| compound | case | method | remark | average per-bond ICOHP of a 3-fold copper-coordinated chlorine adatom at an fcc site (Cl–Cu bonds) [eV] | mean ICOBI bond order of the Cl–Cu bonds of an fcc-site Cl adatom bonded to 3 Cu |
|---|---|---|---|---|---|
| Cu(111) surface carrying 6.1 adsorbed chlorine atoms per nm², with no termination before adsorption | periodic surface cell, 0.66 nm² in area | r2SCAN+rVV10 | from a provisional projection | -1.23 | 0.17 |